Simulation summary

Calculations on Si_Mo substitutional defect at the coincidence-site interface of tetragonal-phase MoSi2(110) and Ti-terminated TiN(111) (one antisite in an interface area of 0.71 nm², surface-cell ratio 4:9, relative rotation 0.1°, mismatch accommodated in TiN (0.9%, 0.6%)) with DFT-r2SCAN (remark: not checked against measurements; an idealized interface, with no sites tried inside the TiN; the conductor would break within itself first) yield a free-surface segregation energy from a substitutional site in bulk MoSi2 (negative if bound) (antisite atom on the MoSi2 fracture surface) of -4.21 eV.

Calculations on Ti_Mo at the coincidence interface of tetragonal MoSi2(110) with 3C-SiC(111) terminated by Si (A = 0.71 nm² per solute, coincidence lattice of 4:9 surface meshes, azimuthal rotation 0.1°, SiC strained by -2% and -2.3%) with DFT-r2SCAN (remark: not checked against measurements; an idealized interface, with no sites tried inside the SiC) yield a free-surface segregation energy from a substitutional site in bulk MoSi2 (negative if bound) (solute on the MoSi2 fracture surface) of -0.89 eV.